pristine (0001) surface of hexagonal La2O3, ordered monolayer of the thiol C4H10S (R-SH → RS* + H*, R = butyl, H* on a surface anion), 4.99 molecules per nm², 2 per cell | rev-vdW-DF2 (remark: this kind of calculation missed its lab check; such tilts were far too large; includes a rearrangement of the surface) | average tail tilt angle from the surface normal 13 degrees
monoclinic HfO2, complex formed by a barium-for-hafnium substitution and a tantalum-for-hafnium substitution, charge 0, spin 1/2, about C1 symmetry, nucleus: Ba with 8 O at 2.41 to 3.28 Å, part of the defect, 4.42 Å from the atom with the most spin | r2SCAN on HSE06 geometries (remark: this charge is never the stable one; the isotropic part lacks core polarization) | isotropic ¹³⁷Ba hyperfine coupling a 93.1 MHz | anisotropic ¹³⁷Ba hyperfine parameter b (A∥ = a + 2b) 30.2 MHz
amorphous In-Ga-O with In:Ga = 1:5, Ga atom (bonded to 5 O; 3.46 Å from the defect) at an O vacancy holding one H (charge +1; as H on metal; the missing O was bonded to 1 In and 2 Ga; nearest metals Ga at 1.7 Å, Ga at 1.8 Å, In at 2.6 Å, Ga at 3.3 Å and In at 3.7 Å) | HSE06 on r2SCAN geometries (remark: such values missed their lab check; a learned potential made the glass) | C_Q(⁷¹Ga) -17.8 MHz
fourth intermediate in the aqueous cleavage of the Si-N bond of SiF2-NH in the ring SiF2NH(SiH2NH)3 (a cluster model of silicon nitride) by water (helped by H3PO4), 3 further explicit waters, etchant at 1 mol/L, associative path; at this point: adduct | B3LYP-D4/C-PCM | length of the Si–N bond to the leaving group 1.916 Å
initially bare diamond(100), with symmetric dimers (2×1), after adsorbing 1.0 HF per nm², 1.01 nm² cell | r2SCAN+rVV10 (remark: r2SCAN+rVV10's magnetism here may be an artefact) | mean net atomic charge (Bader) before modification, surface C that gains 1 added F neighbours -0.04 e | mean QTAIM (Bader) atomic charge of surface C in the modified surface, 1 added F attached 0.61 e | average backbond length to C before the modification for surface C bound to 1 of the added F (intact backbonds only) 1.470 Å | ⟨d(C–C)⟩ of the intact back bonds after modification for surface C bonded to 1 of the added F atoms 1.554 Å
first transition state in the aqueous oxidation of the Si-H bond of SiH2(SiH3)-H (a cluster model of silicon) by H2O2 with HF, 3 further explicit waters, etchant at 1 mol/L, its parts already together, multistep oxidation; at this point: Si-F forms and 2 H transfers | ωB97M-V/SMD//B3LYP-D4 | Si(central)–H(leaving) Wiberg index 0.93 | partial charge on the central Si from IAO population analysis 0.55 e | IAO charge q(H) of the leaving atom -0.16 e | Wiberg bond order of the Si–F bond being formed 0.15
GaN(0001) surface with 3/4 ML NH2 and 1/4 ML NH3 atop the surface Ga atoms, etch step *Ga + *NH2 + HCl(g) + H2O(g) → *Ga-Cl + H2O(g) + NH3(g) (HCl turning NH2 into NH3, with H2O as the proton's relay), 1.05 nm² cell | rev-vdW-DF2//r2SCAN+rVV10 (remark: not checked against measurements; the polar slab has an unscreened field) | initial-state coadsorption energy E_coads for both molecules (negative values indicate binding) -0.82 eV | energy of the separated products relative to the separated reactants -1.29 eV | energy of the adsorbed products relative to the separated reactants, before desorption -1.73 eV | ΔE_des for both gaseous products 0.44 eV
the reaction SiI2OC(CH3)(CHC(CH3)(O))* → SiIOC(CH3)(CHC(CH3)(O))* + I* on Co/Si-terminated CoSi2(110) | r2SCAN+rVV10//rev-vdW-DF2 (remark: the same calculation in rev-vdW-DF2 missed its lab check) | reaction barrier measured from the adsorbed reactant 0.09 eV